crystal, system, method, remark, binding energy (positive if bound) relative to 2 free H atoms (charge +1 before and after) [eV], binding energy (positive if bound) relative to 2 free H atoms (charge 0 before and after) [eV]
near-interface O vacancy with 2 incorporated H atoms in an amorphous Al2O3/bixbyite In2O3(001) stack, 0.1 Å into the a-Al2O3 from interface 1, DFT-r2SCAN, one site in one model; includes a wider rearrangement of the stack; not checked against measurements, 2.25, 3.63